First-principles data

cubic RhSbS [P2_13], (100)-oriented surface by r2SCAN+rVV10 -> surface energy σ 1.30 J/m²
beta2-ThNa2F6 by HSE06 hybrid DFT -> computed bandgap energy 9.07 eV
GaAs with 50% GaP, doped with 10^18.55 cm⁻³ Be, grown at 800 °C with anion share 0.57 and 10^−1 bar of hydrogen, annealed at 550 °C by our DFT code (r2SCAN) -> log₁₀(p/cm⁻³) 18.55, acceptor level EA 0.0297 eV, log₁₀(compensating charge density/cm⁻³) 12.05, supersaturation in energy terms -0.787 eV
Si wafer with 1×10¹⁸ atoms/cm³ In in the bulk and 1×10²¹ atoms/cm³ P initially in the top 60 nm after a 1250 °C, 0.001 s drive-in at 0.6× the interstitial level by r2SCAN solubility by mass action in a pair-diffusion simulation -> active dopant concentration at the surface 32.6 10¹⁹ cm⁻³
rhombohedral Mo6ScS8 [R-3], (2-1-13)-oriented surface by r2SCAN meta-GGA (remark: perhaps lowered by a distortion) -> surface energy σ 0.60 J/m²
LaRu2B2 [Fddd] by r2SCAN meta-GGA -> average volume per atom 15.1 Å³/atom
3R-calcium disilicide [R-3m] by r2SCAN meta-GGA -> ρ_calc 2.38 g/cm3, energy relative to competing phases -15 meV/atom, cohesive energy Ec 4.24 eV/atom, density of states at the Fermi level 0.22 per eV per atom; vs observed: CaSi2 (C12, R-3m): density = 2.5 g/cm³
monoclinic CuY2O2Cl3 [P2_1/m], non-spin-polarized by r2SCAN+rVV10 -> average volume per atom 19.1 Å³/atom
tetragonal Th3Si2 [P4/mbm] by r2SCAN meta-GGA -> computed bandgap energy 0.00 eV
3 × 10¹⁶ cm⁻³ doped, 1.06 µm thick GaP layer by VASP (mBJ) -> voltage at breakdown 51.9 V, electron drift velocity vd at breakdown 0.636 10⁷ cm/s, field at which the hole ionization coefficient β equals 10⁴ cm⁻¹ 0.505 MV/cm
orthorhombic NiEuSi2 [Cmcm] by r2SCAN meta-GGA -> magnetic moment 0.00 μB per atom
orthorhombic GaPtYb [Pnma] by r2SCAN meta-GGA -> magnetic moment 0.00 μB per atom